First-principles data

At the GGA-PBEsol level, AlAu2Zr [P63/mmc] shows a volume per atom of 18.1 Å3/atom.